DFT results

ordered In0.5Ga0.5S, ultrathin sheet | DFT-LDA | mean 2D Young's modulus: 67.31 N/m
SnZrS4, ultrathin sheet | optB88-vdW | mean 2D Young's modulus: 58.90 N/m